chalcopyrite BeGeN<sub>2</sub> / MACE-MPA-0 (machine-learned potential) / mean atomic volume: 9.5 A^3/atom
Au1 Cu2 In1 [P4/mmm] / rev-vdW-DF2 / min. optical phonon freq. at Γ (imag. as negative): 49.23 1/cm
Y2AlAg [Fm-3m] / r²SCAN+SOC / mean atomic volume: 24.1 A^3/atom
H1 Se1 Te1 Y1 [Pm] / HSE06+D3 / largest normal-mode wavenumber at the simulation cell's Brillouin-zone center: 2405 1/cm / formation energy referenced to the P21/m phases of YHSe<sub>2</sub> and YHTe<sub>2</sub>: 23.68 meV per atom
Y2ZrP3 [I4/mmm], +1% biaxial strain in the (001) plane / PET-OMat-S (machine-learned potential) (remark: without LO-TO splitting) / highest-frequency Γ mode without LO–TO splitting: 326 1/cm
Bi2 Ce1 Li3 [P-3m1], biaxially strained by +1.5% in the (10-10) plane, cell otherwise fixed / WC / net spin moment: 0.17 μ_B/atom
Cu1 Nb2 Zr2 [I4/mmm] / r²SCAN / calculated density: 7.677 g/cc / avg. NN distance r<sub>NN</sub>: 2.838 angstrom / unit cell dimension a: 3.343 angstrom / cell length c: 16.71 angstrom / mean distance d<sub>avg</sub> of the 8 nearest atoms from the Cu site: 2.865 angstrom
niobium pentoxide [P2<sub>1</sub>/m] / r²SCAN+D3(BJ)-ATM / E<sub>form</sub>: -2.83 eV atom⁻¹ [measured: Nb2O5 (phase not stated): formation enthalpy = -1905 kJ/mol (298 K)]